First-principles data

ordered Cd$_{0.5}$Hg$_{0.5}$S$_{0.25}$Se$_{0.75}$ [R3m, rhombohedral] by PET-MAD-S 1.6 (machine-learned potential) => wavenumber of the lowest-lying optical phonon at the Brillouin zone centre (negative if imaginary) 18.89 cm^-1
Ta3Co5 [Cmmm], -3.6% uniaxial strain along [010] by PET-OMat-S (machine-learned potential) => E$_{strain}$ 10.66 meV per atom, applied uniaxial stress (σ > 0 for tension) -7.039 GPa